Calculated properties

1. NbRh2Zn in P4/mmm: HSE volume per atom 14 A^3/atom
2. chalcopyrite-type zinc tin antimonide, +0.75% biaxial strain in the (110) plane: SevenNet-0+D3(BJ) (machine-learned potential) volume per atom 31 A^3/atom
3. Co₂AgAl₃ in P4/mmm: GGA-PBEsol electron-phonon resistivity at 300 K 11 μΩ cm
4. NaO2Cl in Cmcm: GGA-PBEsol hole conductivity effective mass (directional harmonic mean) 2.182 m_0, VRH shear modulus G 9.15 GPa, Hill-averaged Young's modulus 23.77 GPa, Voigt-Reuss-Hill Poisson ratio ν_VRH 0.300, longitudinal sound velocity v_l (polycrystalline) 3.584 km s⁻¹
5. BSe (boron monoselenide) in Fmm2: DFT-LDA (remark: doubtful: it includes the strain energy of another functional's geometry) energy difference ΔE with respect to the R-3m phase 17.19 meV atom⁻¹
6. Hf₂PbSiO₈ in Cmm2: PET-OMat-S (machine-learned potential) (remark: without LO-TO splitting) highest phonon wavenumber at q = 0 (without LO–TO splitting) 765 cm-1
7. CdInAlSe₄ in I-4: r²SCAN volume per atom 28 A^3/atom
8. Cd₃In₂O₆ in R3m: GGA-PBEsol (remark: without LO-TO splitting) highest phonon wavenumber at q = 0 (without LO–TO splitting) 574 cm-1